Computed values

compound; space group; system; functional; remark; result
rock-salt SnAs; Fm-3m; -; r2SCAN + spin-orbit coupling; "not checked against measurements; the phonons aren't converged"; product ρλ of resistivity and mean free path (constant mean free path) 9.63 ×10⁻¹⁶ Ω m²
6-atom Co cluster on α-cristobalite SiO2(101) at 4.9 F nm⁻²; -; lowest form found, unreacted with the surface; r2SCAN+rVV10; "this method missed its lab check; rests on an intact structure that is metastable against reacting with the surface"; "energy to detach one atom as an isolated adatom 3.23 eV; energy to split into adsorbed clusters of 4 and 2 atoms 3.97 eV; energy to split into adsorbed clusters of 3 and 3 atoms 4.47 eV"
amorphous form of In2O3; -; "H atom (of a hydroxyl; nearest O at 0.996 and 1.80 Å; its O has In at 2.25 Å (which has 5 O), In at 2.30 Å (6 O), In at 2.35 Å (6 O)) at interstitial H (charge +1; as a hydroxyl; nearest metals In at 2.6 Å, In at 2.6 Å, In at 2.9 Å, In at 3.0 Å and In at 3.2 Å)"; LAK on r2SCAN geometries; "such values missed their lab check, which had only other elements; a learned potential made the glass"; "quadrupole coupling C_Q of ²H 0.205 MHz; field-gradient asymmetry η 0.07"
Si(110) capped by a monolayer of F, one on each topmost Si; -; "etch step (*Si)SiF3 + F(g) → *Si• + SiF4(g) (F• breaking the last Si-Si back bond; once the site has reacted with 2 F2), 1.25 nm² cell"; rev-vdW-DF2//r2SCAN+rVV10; not checked against measurements; "reaction energy (from the separated reactants to the separated products) -5.57 eV; reaction energy (from the separated reactants to the adsorbed products, before desorption) -5.76 eV; desorption energy of the gaseous product 0.20 eV"
diamond (C); -; substitutional Te (Te_C), charge +2, no free-carrier scattering, 1e20 defects/cm³; r2SCAN + T-matrix and Boltzmann transport; this method missed its lab check on dopants that give free carriers; "lattice thermal conductivity at 300 K (free paths limited by boundaries to 20 nm) 61.8 W/(m K); lattice thermal conductivity at 300 K (free paths limited by boundaries to 100 nm) 163 W/(m K); lattice thermal conductivity at 300 K (free paths limited by boundaries to 1000 nm) 289 W/(m K)"
the gas-phase dissociative electron attachment e⁻ + triaz → (CH3)2CHNN + NiPr⁻; -; parent molecule: the neutral radical of the 1,3-diisopropyltriazenido ligand; PBE0-D3(BJ)//ωB97X-D3(BJ); not checked against measurements; thermochemical threshold energy at 0 K 1.62 eV
bare palladium (111) facet; -; etch step HF(g) → F (on 3 Pd) + H (on 3 Pd) (HF breaking its H-F bond), 1.05 nm² cell; transition-state theory on r2SCAN+rVV10; "not checked against measurements; r2SCAN+rVV10's magnetism here may be an artefact"; "log10 of the rate of crossing the barrier in s⁻¹ (from the gas at 1 Torr, per free site, 25 °C) -3.7; log10 of the rate of crossing the barrier in s⁻¹ (from the gas at 1 Torr, per free site, 250 °C) -0.7; log10 of the rate of crossing the barrier in s⁻¹ (from the gas at 1 Torr, per free site, 600 °C) 1.1; log10 of the rate constant of crossing the barrier in s⁻¹ (from the adsorbed state, 25 °C) 0.0; log10 of the rate constant of crossing the barrier in s⁻¹ (from the adsorbed state, 250 °C) 4.9; log10 of the rate constant of crossing the barrier in s⁻¹ (from the adsorbed state, 600 °C) 7.5"
amorphous In-Ga-Zn oxide (In:Ga:Zn = 3:1:2); -; "O atom (bonded to 2 In and 1 Zn; 3.58 Å from the defect) at interstitial H (charge +1; as a hydroxyl; nearest metals Zn at 2.4 Å, In at 2.7 Å, In at 2.7 Å, In at 2.7 Å and Ga at 3.4 Å)"; HSE06 on r2SCAN geometries; "such values missed their lab check; a learned potential made the glass"; quadrupole coupling C_Q of ¹⁷O 3.57 MHz
Mo(CO)6 on the bare CoSi2(111) surface, terminated by a complete Si-Co-Si trilayer; -; coverage 0.91 per nm², intact; vdW-DF2; "not checked against measurements; at best metastable, as a reacted form is lower in r2SCAN+rVV10"; adsorption energy (negative if bound) 0.72 eV
Rh(cod)Cp adsorbed on Rh(111) precovered with 10.2 H per nm²; -; 1.57 nm² cell, cod: 1,5-cyclooctadiene; optB88-vdW//rev-vdW-DF2; the same calculation in rev-vdW-DF2 missed its lab check on clean surfaces; "formation energy (against Rh(cod)Cp(g)) -1.33 eV; change in adsorption energy from the clean surface (positive if weaker) 0.18 eV"
ZnO (wurtzite), Cd content 33.3% of cation sites; -; stress-free, one quasi-random Zn32Cd16O48 cell; r2SCAN+rVV10; this method missed its lab check; "optical permittivity perpendicular to c 5.33; optical permittivity along c 5.30"
molybdenite (MoS2); P63/mmc; H-O pair (H_i–O_S), 2H polytype, at the measured lattice, charge +1, C3v symmetry; r²SCAN; -; "bond length H-O (at the defect) 0.974 Å; net spin moment 0 μB"
electron-impact fragmentation of SiF(OH)2 gas into the positive ion SiF(OH)⁺ and the negative ion OH⁻; -; -; B2GP-PLYP-D3(BJ)//ωB97X-D3(BJ); not checked against measurements; thermochemical threshold energy at 0 K 11.44 eV
a regular O atom near the interface of amorphous HfO2 on amorphous In3GaZn2O8; -; 3.9 Å into the amorphous In3GaZn2O8 from interface 2, total charge +1, reaction: O-H → H on another O, sought towards the channel's middle; r2SCAN + harmonic transition-state theory; "one path at one site in one model; the products have a lower arrangement; only H's modes are counted; no tunnelling; not checked against measurements"; "kinetic isotope effect on the reverse rate, hydrogen over deuterium (at 125 °C) 3.8; kinetic isotope effect on the reverse rate, hydrogen over deuterium (at 400 °C) 2.3"
InGaZnO4 (amorphous, low density, 4.75 g/cm³); -; In atom (bonded to 5 O at 2.03 to 2.31 Å), defect-free, quenched sample 7; r2SCAN with semicore states; "such values missed their lab check, which had only other elements; a learned potential made the glass"; quadrupole coupling C_Q of ¹¹⁵In -436 MHz
MoSi2; -; surface step with line direction [1-10] on the (110) plane, C11b structure, unreconstructed, one layer high, from the vicinal (2 2 -1) surface with terraces 15.6 Å wide, lowest-energy edge termination in PBEsol at midway chemical potentials, whose least coordinated atom is Si with 5 neighbours, with 1 more Si atom per period than the crystal and its terraces would have; RPBE on rescaled PBEsol geometries; such dipoles came out smaller than the few measured ones; step dipole moment per period (positive if it lowers the work function) -0.183 D